Computed values

When orthorhombic AlZnNO [Pmc2₁, orthorhombic] is calculated with DFT (PBEsol), the hole mass (harmonic mean over directions) is 0.960 m_e.